DFT results

Calculations on the reaction Ga(C2H5)2* → GaC2H5* + H* + C2H4(g) (β-hydride elimination; the group's β H atom goes to a surface Si atom that is three or more bonds from its site) at the two atoms of one dimer (Si-Ga(C2H5)2 and Si-H) on otherwise clean Si(001)-(2×1) surface (periodic surface cell, 2.36 nm²) with transition-state theory on rev-vdW-DF2//r2SCAN+rVV10 (remark: not checked against measurements; the surface rearranged as it relaxed) yield a log10(k/s⁻¹) from the start of the reaction path at 400 °C of 9.8, a log10(k/s⁻¹) from the start of the reaction path at 600 °C of 10.4, a log10(k/s⁻¹) from the start of the reaction path at 800 °C of 10.8 and a log10(k/s⁻¹) from the start of the reaction path at 1000 °C of 11.1. Calculations on the reaction SiH2CH3* → SiH2* + CH3* (decomposition of an adsorbed fragment; the group's CH3 moves to a surface Si atom that is three or more bonds from its site, and its Si atom bonds to a surface Ge atom that is two bonds from its site) at the two atoms of one dimer (Si-SiH2CH3 and Si-H) on otherwise clean Si0.5Ge0.5(001)-2×1, strained to the lattice of Si (−2.0%) (2.36 nm² cell) with transition-state theory on r2SCAN+rVV10 (remark: this method missed its lab check on barriers; a state with two lone dangling bonds may have a lower, spin-polarized form; one random arrangement of the alloy) yield a log10(k/s⁻¹) from the start of the reaction path at 400 °C of 3.0, a log10(k/s⁻¹) from the start of the reaction path at 600 °C of 5.1, a log10(k/s⁻¹) from the start of the reaction path at 800 °C of 6.4 and a log10(k/s⁻¹) from the start of the reaction path at 1000 °C of 7.3. With transition-state theory on r2SCAN+rVV10, we obtain for the reaction O-H* + HfBr4 → O-HfBr3* + HBr (first ligand exchange) on α-cristobalite SiO2(101) with single silanols (one OH per surface Si) at 4.9 per nm² (periodic surface cell, 1.63 nm²) (remark: this method missed its lab check on barriers; a lower path may exist) a log10 of the surface reaction rate constant in s⁻¹, starting from the adsorbed state, at 400 °C of 8.0.